Al(OH)3 (P-1): theory against experiment

Density. Calculations give 2.54 g/cm³ with r2SCAN+D4. Experiment gives 2.42 g/cm³ (nordstrandite), 2.43 g/cm³ (nordstrandite, measured specific gravity) and 2.454 g/cm³ (nordstrandite, calculated from X-ray cell).